First-principles data

Compound	Symmetry	Functional	Density of states within about 0.2 eV of the Fermi level [states/eV per atom]
Ti2PdNi3Al2	No. 115	DFT-HSE06	0.585
V3W5	Im-3m	OFR2	0.555
Ge2SSe2Te	No. 156	DFT-HSE06	0.259
ordered Zr0.5Ti0.5As	No. 186	WC	0.403